Computed values

| crystal | space group | case | theory | result |
|---|---|---|---|---|
| La2NiCuSi4 | Amm2 | -2.4% isotropic strain within the (001) plane | MACE-MPA-0 (machine-learned potential) | E_strained − E_unstrained 10.32 meV per atom; mean in-plane stress σ_∥ (positive = tensile) -3.851 GPa |
| CdNb2O6 | C2/m | -3.6% isotropic strain within the (001) plane | DSH | calculated minimum direct band gap 6.011 eV; median energy of optical transitions 10.44 eV |